First-principles data

In-site vacancy near the interface of HfO2 atop In-terminated InAs(001), within the InAs layer, 1.0 Å from its lower (001) face (cation-terminated) adjoining HfO2 at interface 2, first shell 2 As + 2 O / HSE06 hybrid DFT (remark: one site in one model; one charge is only metastable; the defect moves or rebonds away from this site; this method missed its lab check) / E(+3/+2) − EV, with EV of InAs: 0.55 eV / trap level (+3/+2) below EC of InAs: -0.30 eV / (+3/+2) charge transition level above the a-HfO2 VBM: 2.69 eV / E_CBM(a-HfO2) − ε(+3/+2): 2.86 eV / E(+3/+1) − EV, with EV of InAs: 0.28 eV / trap level (+3/+1) below EC of InAs: -0.04 eV